First-principles data

sapphire (alumina), pair made of a Ca dopant on an Al site and an interstitial Cu atom (Ca_Al–Cu_i), charge-state-specific ground-state geometry by DD-r2SCAN (remark: the supercell may bias an open shell's anisotropy; not checked against measurements) → sensitivity of the defect formation energy to biaxial tensile strain in the (001) plane, charge state +2, electron chemical potential at the VBM -368 meV/%, dE_f/dε for uniaxial stress ∥ [100] (ε > 0 in tension, q = +2, E_F = E_VBM, min. over orientations) -144 meV/%, maximum strain derivative of the defect formation energy over orientations, uniaxial tension along [100], charge state +2, Fermi level at the VBM -121 meV/%